Compound & System & Method & Remark & Core-level O 1s binding energy (from the vacuum level of the adsorbate-free surface, calibrated to one measured line) [eV] & Core-level O 1s binding-energy shift (relative to the substrate's own line) [eV] \\
\hline
hydroxyl-covered monoclinic HfO$_2$(001) with a bridging OH density of 7.6 × 10¹⁴ cm⁻² & surface O atom (bonded to 2 Hf, and to Hf of the adsorbate; 0.2 Å below the adsorbate-free surface's top heavy atom) beside the adsorbed product of the step O-H* + (O)2Hf(NMe2)2* → (O)3Hf(NMe2)* + HNMe2 (earlier: Hf(NMe2)4 binds at O-H and loses NMe2 as HNMe2, then the grafted group loses NMe2 as HNMe2 to another O-H), at a coverage of 0.95/nm² & PBEsol ΔSCF on r2SCAN+rVV10 geometries & its lab check passed, but had no case like this; the product may have lower forms & 535.57 & 0.17 \\
(101) face of alpha-cristobalite SiO$_2$ carrying 4.9 hydroxyls per square nanometre as single silanols & surface O atom (bonded to Si, and to Sb of the adsorbate; 0.3 Å below the adsorbate-free surface's top heavy atom) beside the adsorbed product of the step O-Sb(OEt)2* + H2S → O-Sb(OEt)(SH)* + EtOH (earlier: Sb(OEt)3 binds at O-H and loses OEt as EtOH), at a coverage of 0.61/nm² & HSE06 ΔSCF on r2SCAN+rVV10 geometries & its lab check passed, but had no case like this; the product may have lower forms; less sure, as electrons probably drifted into a level that the hole pulls down & 537.05 & -0.91 \\